DFT (r2SCAN) run on (101̄0)-oriented YPtSn surface (P6̄2m, #189), slab thickness = 12.9 Å finished: ⟨d_NN⟩ = 2.821 Å, separation of the film's two opposite outermost atomic planes = 11.33 Å, smallest interatomic separation = 2.720 Å